DFT results

| compound | space group | case | functional | remark | result |
|---|---|---|---|---|---|
| monoclinic HfO2 | P21/c | C on O's site next to Zr on Hf's site, charge -2, on the O site with 4 Hf at 2.14 to 2.25 Å, atom: Hf with 6 O at 2.08 to 2.31 Å and 1 C at 2.10 Å, 2.1 Å from the defect | HSE06 ΔSCF on r2SCAN geometries | such values missed their lab check, which had only other elements; the frozen core may make Hf's shifts 10 to 20% too large | Hf 4f binding energy shift with respect to the pristine bulk -1.48 eV |
| zircon-type hafnium(IV) silicate | - | (Vac_O–Vac_O) defect complex, charge 0, atom: Hf with 6 O at 2.10 to 2.30 Å, 2.2 Å from the defect | r2SCAN ΔSCF | such values missed their lab check, which had only other elements; the frozen core may make Hf's shifts 10 to 20% too large | Hf 4f binding energy shift with respect to the pristine bulk -1.13 eV; initial-state term of ΔEB(Hf 4f) (defective minus perfect crystal) -0.49 eV; final-state contribution to the Hf 4f core-level shift relative to the perfect crystal -0.64 eV |
| non-crystalline HfO2 layer over a non-crystalline InGa3Zn2O8 underlayer | - | Hf atom (bonded to 5 O at 1.98 to 2.13 Å; 1.4 Å into the amorphous HfO2 from the interface) in a stack | HSE06 ΔSCF | atoms' shifts narrowly missed their lab check; one small model of the interface; the frozen core made Hf's shifts 21% too large in test molecules | Hf 4f binding energy shift relative to the average inside the amorphous HfO2 0.05 eV |
| metal-insulator-metal stack (monoclinic HfO2(001), Ti3AlC(001) electrodes) | - | Hf atom (bonded to 5 O at 2.03 to 2.35 Å and 1 Al at 3.03 Å; bonded to the added O; 2.6 Å into the monoclinic HfO2(001) from the electrode's outer plane) at interstitial O (2.1 Å into the monoclinic HfO2(001) from the electrode's outer plane) in a stack | r2SCAN ΔSCF | atoms' shifts narrowly missed their lab check; one small model of the interface; includes a wider rearrangement of the stack; the stack's own moments are left out; without the defect, a final state screened by an electron from the metal, up to 1 eV under the poorly screened one; a final state screened by an electron from the metal, up to 1 eV under the poorly screened one; the frozen core made Hf's shifts 21% too large in test molecules | change in the same atom's Hf 4f binding energy on introducing the defect 0.11 eV |
| HfO2 on (001) silicon | - | Hf atom (bonded to 5 O at 2.04 to 2.21 Å and 1 Si at 2.93 Å; 1.9 Å from the defect's centre; 2.5 Å into the amorphous HfO2 from the interface) at an O vacancy (charge 0; 0.9 Å into the amorphous HfO2 from the interface) in a stack | HSE06 ΔSCF | atoms' shifts narrowly missed their lab check; one small model of the interface; the frozen core made Hf's shifts 21% too large in test molecules | core-level shift (CLS) of Hf 4f from its mean binding energy inside the pristine (defect-free) amorphous HfO2 -0.22 eV |
| non-crystalline HfO2 layer over a non-crystalline In2O3 underlayer | - | Hf atom (bonded to 8 O at 2.10 to 2.35 Å; 4.4 Å into the amorphous HfO2 from the interface) in a stack | PBEsol ΔSCF on HSE06 geometries | atoms' shifts narrowly missed their lab check; one small model of the interface; the frozen core made Hf's shifts 21% too large in test molecules | Hf 4f binding energy shift relative to the average inside the amorphous HfO2 0.09 eV; initial-state contribution to the Hf 4f core-level shift relative to the mean line inside the amorphous HfO2 0.18 eV; final-state term of ΔEB(Hf 4f) relative to the mean line inside the a-HfO2 -0.09 eV |
| ordered Hf0.5Zr0.5O2 | No. 7 | (Vac_O–C_O) defect complex, polar orthorhombic phase, Hf and Zr in alternate (001) planes, charge +2, on the O site with 2 Hf at 2.04 to 2.14 Å and 1 Zr at 2.17 Å and the O site with 2 Zr at 2.03 to 2.16 Å and 1 Hf at 2.13 Å, atom: Hf with 5 O at 2.07 to 2.14 Å and 1 C at 2.17 Å, 2.2 Å from the defect | r2SCAN ΔSCF | such values missed their lab check, which had only other elements; the frozen core may make Hf's shifts 10 to 20% too large | Hf 4f binding energy shift with respect to the pristine bulk -0.41 eV; initial-state term of ΔEB(Hf 4f) (defective minus perfect crystal) -0.19 eV; final-state contribution to the Hf 4f core-level shift relative to the perfect crystal -0.22 eV |
| HfO2 on GaAs(110) | - | Hf atom (bonded to 5 O at 1.97 to 2.24 Å and 1 As at 2.91 Å; 1.9 Å into the amorphous HfO2 from the interface) in a stack | HSE06 ΔSCF | atoms' shifts narrowly missed their lab check; one small model of the interface; the frozen core made Hf's shifts 21% too large in test molecules | Hf 4f binding energy shift relative to the average inside the amorphous HfO2 -0.13 eV |